Calculated properties

* Mg_Ga at the 180° (10-10) domain wall in wurtzite GaN, the zigzag inversion boundary IDB*, charge -1, one defect per 197 Å² of wall: LDA on r²SCAN+rVV10 geometries (remark: not checked against measurements; uncorrected for its images' field, which can attract the wall) trapping energy of the defect at the domain wall, positive if attractive 0.103 eV, magnitude of ΔE between the domains on either side of the wall 0.000 eV
* interstitial O at the 180° domain wall on (010) in polar orthorhombic (Pca21) Hf0.5Zr0.5O2, with the tetragonal pattern reversed and the polar layers in register, which is locally Pbca, cations ordered in planes that alternate along c, charge -2, defect at (0, 0, 0.5) of the non-polar parent's cell, one defect per 53 Å² of wall: LDA on r²SCAN+rVV10 geometries (remark: not checked against measurements; the defect partly reverses its neighbours; the defect changes its form as the wall passes; a layer can be half reversed, so the wall's places are only nominal; the extra O can hold its layer partly reversed; uncorrected for its images' field, which can attract the wall) trapping energy of the defect at the domain wall, positive if attractive 0.019 eV
* N in place of O at the 180° domain wall on (100) in polar orthorhombic (Pca21) HfO2, with the tetragonal pattern kept and the polar layers in register, charge -1, defect at (0.25, 0.75, 0.25) of the non-polar parent's cell, 3-fold O site, one defect per 51 Å² of wall: r²SCAN on r²SCAN+rVV10 geometries (remark: not checked against measurements; the fixed cell favours places midway through a step; uncorrected for its images' field, which can attract the wall) trapping energy of the defect at the domain wall, positive if attractive 0.060 eV
* Y_Al at the 180° (21-30) domain wall in wurtzite AlN, an IDB* with a kink every 2½ cells, whose step moves those kinks, at +2% biaxial strain across the polar axis, charge 0, one defect per 82 Å² of wall: LDA on r²SCAN+rVV10 geometries (remark: not checked against measurements) trapping energy of the defect at the domain wall, positive if attractive 0.164 eV, magnitude of ΔE between the domains on either side of the wall 0.001 eV
* Gd in place of Hf at the 180° domain wall on (010) in polar orthorhombic (Pca21) HfO2, with the tetragonal pattern reversed and the polar layers in register, which is locally Pbca, charge -1, defect at (0, 0, 0) of the non-polar parent's cell, one defect per 53 Å² of wall: HSE06 on r²SCAN+rVV10 geometries (remark: not checked against measurements; uncorrected for its images' field, which can attract the wall) trapping energy of the defect at the domain wall, positive if attractive 0.053 eV, magnitude of ΔE between the domains on either side of the wall 0.000 eV
* Sr in place of Hf at the 180° domain wall on (100) in polar orthorhombic (Pca21) HfO2, with the tetragonal pattern reversed and the polar layers in register, charge -2, defect at (0, 0, 0) of the non-polar parent's cell, one defect per 51 Å² of wall: HSE06 on r²SCAN+rVV10 geometries (remark: not checked against measurements; uncorrected for its images' field, which can attract the wall) trapping energy of the defect at the domain wall, positive if attractive 0.341 eV, magnitude of ΔE between the domains on either side of the wall 0.004 eV
* Hf_Al at the 180° (10-10) domain wall in wurtzite AlN, the zigzag inversion boundary IDB*, charge +1, one defect per 93 Å² of wall: r²SCAN+rVV10 (remark: not checked against measurements; uncorrected for its images' field, which can attract the wall) trapping energy of the defect at the domain wall, positive if attractive 0.022 eV, magnitude of ΔE between the domains on either side of the wall 0.000 eV
* Ge_Al at the 180° (11-20) domain wall in wurtzite AlN, the armchair inversion boundary, charge +1, one defect per 107 Å² of wall: r²SCAN+rVV10 (remark: not checked against measurements; uncorrected for its images' field, which can attract the wall) trapping energy of the defect at the domain wall, positive if attractive -0.012 eV, magnitude of ΔE between the domains on either side of the wall 0.000 eV
* S_N at the 180° (11-20) domain wall in wurtzite AlN, the armchair inversion boundary, charge +1, one defect per 107 Å² of wall: PBEsol on r²SCAN+rVV10 geometries (remark: not checked against measurements; uncorrected for its images' field, which can attract the wall) trapping energy of the defect at the domain wall, positive if attractive 0.036 eV, magnitude of ΔE between the domains on either side of the wall 0.000 eV
* Sc in place of Al at the 180° domain wall on (10-10) in wurtzite AlN, the zigzag inversion boundary IDB*, charge 0, one defect per 93 Å² of wall: PBEsol on r²SCAN+rVV10 geometries (remark: not checked against measurements) trapping energy of the defect at the domain wall, positive if attractive 0.086 eV, magnitude of ΔE between the domains on either side of the wall 0.000 eV
* Hf-doped 180° (100) domain wall (Hf on the Zr site) in the polar orthorhombic Pca2_1 phase of ZrO2, with the tetragonal pattern kept and the polar layers in register, charge 0, defect at (0, 0, 0) of the non-polar parent's cell, one defect per 51 Å² of wall: HSE06 on r²SCAN+rVV10 geometries (remark: not checked against measurements; the fixed cell favours places midway through a step) trapping energy of the defect at the domain wall, positive if attractive -0.002 eV
* Ta_Al at the 180° (10-10) domain wall in wurtzite AlN, the zigzag inversion boundary IDB*, charge +2, one defect per 185 Å² of wall: PBEsol on r²SCAN+rVV10 geometries (remark: not checked against measurements; uncorrected for its images' field, which can attract the wall) trapping energy of the defect at the domain wall, positive if attractive 0.115 eV, magnitude of ΔE between the domains on either side of the wall 0.000 eV
* wurtzite ZnO, 180° DW, (11-20) wall plane, V_O at the wall, the armchair inversion boundary, charge +2, one defect per 116 Å² of wall: r²SCAN on r²SCAN+rVV10 geometries (remark: not checked against measurements; uncorrected for its images' field, which can attract the wall) trapping energy of the defect at the domain wall, positive if attractive 0.175 eV, magnitude of ΔE between the domains on either side of the wall 0.000 eV
* tetragonal PbTiO3 with Sr replacing Pb at a head-to-tail 90° (101) domain wall, charge 0, defect at (0, 0, 0) of the non-polar parent's cell, one defect per 89 Å² of wall: PBEsol on r²SCAN+rVV10 geometries (remark: not checked against measurements) trapping energy of the defect at the domain wall, positive if attractive 0.024 eV, magnitude of ΔE between the domains on either side of the wall 0.000 eV
* molybdenum on the niobium sublattice at the 180-degree (11-20) domain wall in R3c-phase LiNbO3, the Y wall, charge +1, defect at (0, 0, 0) of the non-polar parent's rhombohedral cell, one defect per 82 Å² of wall: PBEsol on r²SCAN+rVV10 geometries (remark: not checked against measurements; uncorrected for its images' field, which can attract the wall) trapping energy of the defect at the domain wall, positive if attractive -0.021 eV, magnitude of ΔE between the domains on either side of the wall 0.000 eV
* Sc in place of Ga paired with O in place of N at the 180° domain wall on (21-30) in wurtzite GaN, an IDB* with a kink every 2½ cells, whose step moves those kinks, charge +1, defect at (0.333, 0.667, 0) and (0.333, 0.667, -0.5) of the non-polar parent's cell, one defect per 87 Å² of wall: PBEsol on r²SCAN+rVV10 geometries (remark: not checked against measurements; uncorrected for its images' field, which can attract the wall) trapping energy of the defect at the domain wall, positive if attractive 0.101 eV, magnitude of ΔE between the domains on either side of the wall 0.289 eV